First-principles data

When holes in the valence band of magnetoplumbite-type SrAl12O19 is calculated with r²SCAN with spin–orbit coupling, the Seebeck coefficient at 300 K (doping 1e+18 per cm³) is 568 μV/K, the Seebeck coefficient at 300 K (doping 1e+19 per cm³) is 370 μV/K, the Seebeck coefficient at 300 K (doping 1e+20 per cm³) is 172 μV/K and the Seebeck coefficient at 300 K (doping 1e+21 per cm³) is 12 μV/K. When conduction electrons in beta-Na2S2 is calculated with r²SCAN with spin–orbit coupling, the Seebeck coefficient at 300 K (doping 1e+21 per cm³) is -24 μV/K.